Calculated properties

[DFT-r2SCAN] orthorhombic In₃Ag₃Ca (space group Pmmn): volume = 23 Å3/atom
[r²SCAN+U] trigonal CrZnKF₆ (space group P3̄1c): Cr magnetic moment = 2.42 Bohr magnetons
[DFT-r2SCAN] orthorhombic Au₂CuSr₆ (space group Pnnm): DOS(EF) (with SOC) = 0.60 per eV per atom
[DFT-r2SCAN] tetragonal MgLaSr (space group I4mm): ΔHf = 0.0 eV atom⁻¹
[DFT-HSE06] orthorhombic CrAlNaF₆ (space group Imma): computed Eg^dir = 3.93 eV
[DFT-r2SCAN] Pu(OH)2Cl (space group P21/m): conduction-band effective mass = 6.70 m0
[DFT-r2SCAN] tetragonal AuAgCa₆ (space group I4/mmm): shear modulus of elasticity = 12.4 GPa, modulus of elasticity in tension = 32.1 GPa, lateral contraction ratio ν = 0.29, crystallographic density Dx = 3.42 g/cm3, bulk modulus under hydrostatic loading = 25.9 GPa, elastic anisotropy (universal index) = 0.64
[DFT-r2SCAN] tetragonal IrRuNb₂ (space group P4/mmm): density of electronic states at εF = 1.01 per eV per atom